Computed values

Q: What does DFT-PBE give for Lu$_{2}$MgO$_{4}$ (I4/mmm)?
A: The average electron effective mass is 0.33 m_e.

Experimentally, Mo2B (I4/mcm) has a formation enthalpy of -25.5 kcal/mol (298 K).
Task: estimate the DFT-PBEsol result for tetragonal dimolybdenum boride (I4/mcm).
Answer: heat of formation -0.36 eV atom⁻¹

Q: What does DFT-r2SCAN give for CdMgSe$_{10}$Zn$_{8}$ (P3m1)?
A: The a-axis length is 4.047 angstrom, the unit-cell parameter c is 33.37 angstrom, the crystal density is 5.085 g/cm^3, the mean nearest-neighbour (NN) spacing is 2.468 angstrom, the shortest Se nearest-neighbour distance is 2.446 angstrom and the largest Se–ligand distance in the first coordination shell is 2.644 angstrom.

Q: What does rigid-ion Morse (force field) give for GeO$_{8}$Si$_{3}$ (Pmmm) (shear strain of +0.75% between the [001] and [100] directions)?
A: The E$_{strained}$ − E$_{unstrained}$ is 0.162 meV/atom and the shear stress τ is 0.825 GPa.

Q: What does PBEsol+D3 give for As$_{3}$O$_{12}$RbSn$_{2}$ (R-3) (remark: doubtful: it includes the strain energy of another functional's geometry)?
A: The heat of formation is -1.35 eV atom⁻¹.

Task: estimate the DFT (LDA) result for Cd$_{6}$Se$_{5}$Te (Cm) (remark: doubtful: the gap is so narrow that the bands may be inverted).
Answer: hole conductivity effective mass (directional harmonic mean) 0.118 m_e

Q: What does PET-OMat-S (machine-learned potential) give for MoNbN2 (P4/mmm)?
A: The incompressibility is 304 GPa.

Task: estimate the DFT-PBE result for Fe$_{2}$Ge (P6$_{3}$/mmc).
Answer: magnetic moment per atom 1.20 μB/atom

Q: What does DFT-PBE give for PtSe (Fm-3m)?
A: The electronic density of states near the Fermi level (within about 0.2 eV) is 0.506 states/eV per atom, the ⟨v$_{F}$⟩ is 11.15 10⁵ m/s, the VRH shear modulus G is 33.10 GPa, the VRH Young's modulus is 91.57 GPa, the elastic tensor component C$_{11}$ is 261.7 GPa and the elastic tensor component C$_{12}$ is 65.65 GPa.

Q: What does DFT-PBE give for F$_{4}$HgMg (Cmmm) (-0.8% (100) biaxial strain) (remark: without LO-TO splitting)?
A: The highest-frequency Γ mode without LO–TO splitting is 466 cm⁻¹.

Q: What does MACE-MPA-0 (machine-learned potential) give for Ba2TiSnO6 (P4/mmm) (+1% biaxial strain in the (001) plane)?
A: The E$_{strained}$ − E$_{unstrained}$ is 2.333 meV/atom and the direction-averaged in-plane stress σ$_{ip}$ (positive for tension) is 2.639 GPa.

Task: estimate the DFT-PBE result for Hf$_{3}$S$_{8}$Ti (P-4m2).
Answer: crystal density 5.830 g/cm^3, mean nearest-neighbour (NN) spacing 2.503 angstrom, a-axis length 4.339 angstrom, unit-cell parameter c 12.70 angstrom and average distance from the Ti site to its 4 nearest neighbors 2.466 angstrom